Computed values

| Formula | Space group | Case | Theory | Mean voltage with Li down to 0.05 V [V] | Capacity for Li down to 0.05 V [mAh/g] | Change of volume with Li down to 0.05 V [%] |
|---|---|---|---|---|---|---|
| CuCrO2 | R-3m | - | DFT-r2SCAN | 1.09 | 817 | 86 |
| YFeBr | P3̄m1, #164 | metal: Li, role: anode | r2SCAN+rVV10 | 0.53 | 119 | 19 |
| ScThS₃ | Cmcm, #63 | metal: Li, role: anode | DFT-r2SCAN | 0.38 | 431 | 81 |
| U₂Pu₃Nb₂O₁₂ | C2/m, #12 | - | DFT-r2SCAN | 0.32 | 406 | 58 |